Simulation summary

single Br atom on a pristine freestanding h-BN monolayer, at the penetration transition state by RPBE-D3(0) on r2SCAN+rVV10 geometries (remark: bonds of the sheet break open) -> total m_spin 1 μ_B
hydroxylated monoclinic HfO2(-111) surface (2.3 terminal OH/nm², 2.3 bridging OH/nm²), Br atom (in Br3Hf; bonded to Hf, and to Hf of the surface; one of 2 alike) of reacted HfBr4 (split into Br3Hf (on Hf and O) and Br (on Hf)), adsorbed at an areal density of 0.76/nm² by HSE06 ΔSCF on r2SCAN+rVV10 geometries (remark: its lab check passed, but had no case like this; other products may be lower) -> Br 3d5/2 BE (vs. E_vac of the adsorbate-free surface, one-point calibration to experiment) 74.24 eV
the reaction SiF* → F* + Si* on Mo(110) by r2SCAN+rVV10//rev-vdW-DF2 (remark: not checked against measurements) -> energy change of the surface reaction, each species adsorbed on its own 0.17 eV
a stack of h-BN on monolayer MoS2, interface 1 by TASK (remark: the same calculation in HSE06 missed its lab check) -> valence band offset (VBM of monolayer MoS2 less that of h-BN) 0.23 eV, conduction band offset (CBM of h-BN less that of monolayer MoS2) 3.89 eV
low-density amorphous InGaZnO4 (5.24 g/cm³), O atom (bonded to 2 Ga and 1 Zn at 1.81 to 2.12 Å), defect-free, melt-quenched sample 6 by r²SCAN (remark: such values missed their lab check; a learned potential made the glass) -> electric quadrupole coupling constant C_Q of the O-17 nucleus 5.55 MHz, EFG asymmetry parameter η 0.15
NiSi in Pnma, indium diffusion via vacancies, Si-substitutional, in a pair with V_Si, axes chosen so that c > a > b by PBEsol on r2SCAN geometries (remark: not checked against measurements; an upper bound; activation energies built on it missed their lab check) -> migration energy along [010] 1.60 eV, E_m (3D), upper bound 1.89 eV, highest saddle-point energy for solute jumps, relative to the most stable solute–vacancy pair 0.42 eV
polar Pca2₁ phase of HfO2 with 6.25 cat.% Si, (111) thin film under -2% biaxial strain, one quasirandom Hf30Si2O64 supercell by r2SCAN+rVV10 -> ρ 10.344 g/cm3, effective polar vibrational mode frequency 299 cm⁻¹
TiH(CH3)Cl2 adsorbed on Al-terminated Al3Ti(110) by r2SCAN+rVV10//rev-vdW-DF2 (remark: the same calculation in rev-vdW-DF2 missed its lab check) -> ΔE_form (ref. Ti(s), CH4(g), HCl(g), H2(g)) -4.22 eV